Calculated properties

* cubic boron arsenide, antisite As on the B sublattice (AsB), q = 0: DFT (r2SCAN) (remark: such values missed their lab check) initial-state As 3d BE shift vs. pristine bulk (one atom, 0.0 Å from defect center) 0.17 eV, average initial-state As 3d core-level shift (CLS, binding-energy scale) from pristine bulk for 3 atoms in the shell 2.4 Å from the defect center, lower in value of the shell's 2 environments 0.09 eV, initial-state As 3d core-level shift (CLS, binding-energy scale) from pristine bulk for one atom in the shell 2.4 Å from the defect center, higher in value of the shell's 2 site classes 0.40 eV
* CuAu-type In0.5Ga0.5As, substitutional Zn on the Ga site (ZnGa), alternating In and Ga (001) planes (real alloy largely random), charge state -1: DFT (r2SCAN) (remark: such values missed their lab check; one k-point can split like atoms by about 0.3 eV) initial-state chemical shift of the As 3d binding energy with respect to the defect-free host, averaged over 4 atoms located 2.5 Å from the center of the defect -0.49 eV
* zinc-blende GaAs (space group F-43m), vacancy of As next to interstitial H, charge +2: DFT (r2SCAN) (remark: such values missed their lab check; one k-point can split like atoms by about 0.3 eV) initial-state chemical shift of the As 3d binding energy with respect to the defect-free host, averaged over 3 atoms located 3.7 Å from the center of the defect 0.33 eV, initial-state chemical shift of the As 3d binding energy with respect to the defect-free host, averaged over 5 atoms located 4.1 Å from the center of the defect 0.57 eV, initial-state chemical shift of the As 3d binding energy with respect to the defect-free host, averaged over 3 atoms located 4.3 Å from the center of the defect 0.62 eV
* AlAs (aluminum arsenide), substitutional Ge on the Al site (GeAl), q = +1: DFT (r2SCAN) (remark: such values missed their lab check) initial-state chemical shift of the As 3d binding energy with respect to the defect-free host, averaged over 4 atoms located 2.5 Å from the center of the defect 0.85 eV